Computed values

Ga₂CuAuLa [No. 67], Zn at the Au position (Zn_Au), 1 out of 6 | r²SCAN+rVV10 | energy of substitution 0.24 eV
AuYSi [No. 187] | SevenNet-0 (machine-learned potential) | bulk modulus B0 98 GPa